Calculated properties

| Crystal | Symmetry | Case | Theory | Remark | Result |
|---|---|---|---|---|---|
| Ni5Ga6 | Immm | (001) surface, 11.9 Å film | r2SCAN | - | surface formation energy 1.27 J m-2 |
| PtHf3Se8 | P-3m1, trigonal | neutral platinum-on-selenium antisite defect (PtSe) (site 4 of 4), 48-atom simulation cell, with respect to the elemental phases | r2SCAN+D3(BJ) | - | energy of formation 1.95 eV |
| Rb2AgCoCl6 | P-3m1 | (10-10) surface, 11.8 Å film | WC | - | surface formation energy 0.15 J m-2 |
| Pd2Ca6Ge | P31m, trigonal | silver dopant on a palladium site (AgPd), 1-in-6 replacement | MACE-MPA-0 (machine-learned potential) | - | substitution energy 0.82 eV |
| Y2Pt6Al | C2/m | (001) surface, 6.0 Å film | r2SCAN+SOC | doubtful: it includes the strain energy of another functional's geometry | surface formation energy 0.98 J m-2 |
| Pt3Bi4Te2 | P31m | I substituting for Te, 1 in 6 | HSE06 | - | average DOS within approximately ±0.4 eV of the Fermi level 0.355 states/eV per atom |
| Ni3Cu | P4/mmm | (110) surface, 8.7 Å film | r2SCAN | - | surface formation energy 2.39 J m-2 |
| AlNiRuMn(110) slab | F-43m, cubic | 6.2 Å slab | r2SCAN | - | work function 4.58 eV |